DFT results

r2SCAN+rVV10 run on BiMgInBr6 [P-31c] finished: principal component of the electric field gradient at the bromine site = -18.3 ×10²¹ V/m², asymmetry parameter η of the Br EFG tensor = 0.88, magnitude of the Br quadrupole coupling constant = 137 MHz, maximum bromine nuclear quadrupole resonance (NQR) frequency = 76.7 MHz
DFT-r2SCAN run on YMnNiC2 [I-4m2] finished: principal component of the electric field gradient at the nickel site = 2.53 ×10²¹ V/m², asymmetry parameter η of the Ni EFG tensor = 0.00, magnitude of the Ni quadrupole coupling constant = 9.91 MHz, maximum nickel nuclear quadrupole resonance (NQR) frequency = 4.96 MHz, principal component of the electric field gradient at the carbon site = -1.07 ×10²¹ V/m², asymmetry parameter η of the C EFG tensor = 0.04
DFT-r2SCAN run on Ca2Cu3GaAl4 [P-4m2] finished: principal component of the electric field gradient at the calcium site = 1.31 ×10²¹ V/m², asymmetry parameter η of the Ca EFG tensor = 0.46, magnitude of the Ca quadrupole coupling constant = 1.29 MHz, maximum calcium nuclear quadrupole resonance (NQR) frequency = 0.270 MHz, principal component of the electric field gradient at the gallium site = -3.67 ×10²¹ V/m², asymmetry parameter η of the Ga EFG tensor = 0.00
DFT-r2SCAN run on Y3Ga3AlGe2 [P-62m] finished: principal component of the electric field gradient at the aluminum site = 0.34 ×10²¹ V/m², asymmetry parameter η of the Al EFG tensor = 0.00, magnitude of the Al quadrupole coupling constant = 1.21 MHz, maximum aluminum nuclear quadrupole resonance (NQR) frequency = 0.363 MHz, principal component of the electric field gradient at the germanium site = -11.7 ×10²¹ V/m², asymmetry parameter η of the Ge EFG tensor = 0.00
DFT-r2SCAN run on Zr3Mn3Ge2Si [P-62m] finished: principal component of the electric field gradient at the zirconium site = -1.84 ×10²¹ V/m², asymmetry parameter η of the Zr EFG tensor = 0.36, magnitude of the Zr quadrupole coupling constant = 7.83 MHz, maximum zirconium nuclear quadrupole resonance (NQR) frequency = 2.29 MHz, principal component of the electric field gradient at the manganese site = 1.04 ×10²¹ V/m², asymmetry parameter η of the Mn EFG tensor = 0.31
DFT-r2SCAN run on Hf5CuSb3 [P6_3/mcm] finished: principal component of the electric field gradient at the copper site = 0.77 ×10²¹ V/m², asymmetry parameter η of the Cu EFG tensor = 0.00, magnitude of the Cu quadrupole coupling constant = 4.11 MHz, maximum copper nuclear quadrupole resonance (NQR) frequency = 2.05 MHz, principal component of the electric field gradient at the antimony site = -3.78 ×10²¹ V/m², asymmetry parameter η of the Sb EFG tensor = 0.90
DFT-r2SCAN run on Zn2SnSiN4 [Pmn21] finished: principal component of the electric field gradient at the silicon site = 0.53 ×10²¹ V/m², asymmetry parameter η of the Si EFG tensor = 0.12
r2SCAN+U+rVV10 run on Tutton salt Tl2Mn(SO4)2·6H2O finished: principal component of the electric field gradient at the sulfur site = -0.88 ×10²¹ V/m², asymmetry parameter η of the S EFG tensor = 0.54, magnitude of the S quadrupole coupling constant = 1.48 MHz, maximum sulfur nuclear quadrupole resonance (NQR) frequency = 0.775 MHz